[r²SCAN] cobalt, (111)-oriented slab, roughly 8 angstroms thick: work function = 5.15 eV
[PBEsol] bismuth oxyselenide (I4/mmm), (101)-oriented surface, 11.1 Å slab: surface energy γ = 0.52 J/m^2
[PBE] zinc blende aluminum phosphide, (110)-oriented surface, 3.9 Å slab: EA = 3.74 eV
[PBE+D3(BJ)] Ga4TeSe2S (P3m1), neutral Ga antisite on the Se site (Ga_Se) (site 1 of 2), 32-atom simulation cell (remark: doubtful: the moment doesn't fit the electron count, so bands are partly filled on this k-mesh): M_tot per cell = 0.778 μB, maximum site-projected spin moment = 0.110 μB